First-principles data

Within PBEsol, diffusive transport of bismuth in the bulk of rhodium (remark: the same calculation in r2SCAN missed its lab check) is found to have an activation energy including any defect formation of 3.51 eV.